Simulation summary

Rh-site Hf impurity at the 60° dislocation (b = 1/2⟨110⟩) in cubic Rh (Fm-3m) (Burgers vector b = 1/2⟨110⟩, ξ = ⟨110⟩, glide on (111), linear defect density of 1 per 8.0 Å) was studied in DFT-PBEsol, where its distance between Hf and its closest neighboring atom in the bulk equals 2.67 angstrom and its net charge on the hafnium atom from Löwdin population analysis, in the bulk equals 0.06 e.